First-principles data

## Ba2BiTaO6 in R-3, Li substituting for Ta, 1 in 4
DFT-HSE06 results
remark: doubtful
net spin moment of the cell: 0.252 μB
largest spin moment on one atom: 0.025 μB

## tungsten chloride WCl4 in #12, Te incorporated on the Cl sublattice (site 1 of 3), 1 in 24
DFT (LDA) results
remark: doubtful: the moment doesn't fit the electron count, so bands are partly filled on this k-mesh
net spin moment of the cell: 0.778 μB
largest spin moment on one atom: 0.198 μB

## half-Heusler IrZrAs, Fe incorporated on the Ir sublattice, 1 in 8
r²SCAN+rVV10 results
net spin moment of the cell: 1 μB
largest spin moment on one atom: 1.352 μB

## ZnSr2NSb in #11, Al incorporated on the Zn sublattice, 1 in 8
DFT (LDA) results
remark: doubtful
net spin moment of the cell: 0.001 μB
largest spin moment on one atom: 0.000 μB

## ordered W0.2Mo0.8S0.8Se1.2, As incorporated on the S sublattice (site 4 of 4) in a sheet, 12.5% As
DFT-r2SCAN results
net spin moment of the cell: 1 μB
largest spin moment on one atom: 0.174 μB

## MgGeAs2 in #122, Cl incorporated on the As sublattice, 1 in 16
DFT-PBEsol results
remark: doubtful: the moment doesn't fit the electron count, so bands are partly filled on this k-mesh
net spin moment of the cell: 1.698 μB
largest spin moment on one atom: 0.185 μB

## silver copper titanium sulfide Ag2Cu2TiS4 in #121, Al incorporated on the Ti sublattice, 1 in 4
DFT-HSE06 results
remark: doubtful
net spin moment of the cell: 1 μB

## barium uranium manganese oxide Ba2UMnO6 in #225, W incorporated on the U sublattice, 1 in 4
PBEsol+SOC results
remark: doubtful: the moment doesn't fit the electron count, so bands are partly filled on this k-mesh
net spin moment of the cell: 19.36 μB
largest spin moment on one atom: 4.131 μB
largest orbital moment on one atom, in size: 0.762 μB